Simulation summary

Calculations on scheelite-type LuVO4 (I41/a) with r2SCAN-L yield a computed largest energy gap near the Fermi level of 2.668 eV and a computed HOMO-LUMO energy gap ΔE_HL of 2.668 eV. In the lab, LuVO4 (I41/amd) shows a band gap of 3.8 eV (single crystal).
With r2SCAN0, we obtain for P substituting for O (site 2 of 3) in Cs3HSe2O8 (C2/m) (3.12% P) a computed largest energy gap near the Fermi level of 3.973 eV, a computed HOMO-LUMO energy gap ΔE_HL of 3.973 eV, a total magnetic moment per cell of 1 μ_B and a largest on-site spin moment of 0.133 μ_B.
With MS1, we obtain for a lead atom occupying a sodium lattice site (PbNa) (site 1 of 2) in Na2Li2NpO5 (Cm) (1/8 substitution) (remark: doubtful) a computed largest energy gap near the Fermi level of 1.210 eV.
Calculations on a germanium atom occupying a nitrogen lattice site (GeN) (6-fold site) in wurtsalt ZnZrN2 (1/18 substitution) with hybrid DFT (HSE06) yield a computed largest energy gap near the Fermi level of 0.935 eV, a computed HOMO-LUMO energy gap ΔE_HL of 0.935 eV, a total magnetic moment per cell of 1 μ_B and a largest on-site spin moment of 0.266 μ_B.